Simulation summary

## Ge4SnSe2Te3 (R3m)
DFT (PBEsol) results
calculated smallest direct gap: 0.333 eV

## LaRhAl4Si2 (P4/mmm)
PBEsol+DMFT results
largest lasting moment of a d shell in the paramagnet: 0.024 μB
largest instantaneous moment of a d shell: 1.077 μB
mass enhancement of the quasiparticles: 1.003

## MgVF6 (R-3)
GAM results
density of states within about 0.2 eV of the Fermi level: 0.921 states/eV per atom
spin polarisation near the Fermi level: 100 %
largest spin moment on one atom: 1.042 μB

## Sc3Fe2Au (P4/mmm)
r2SCAN meta-GGA results
density of states within about 0.2 eV of the Fermi level: 0.345 states/eV per atom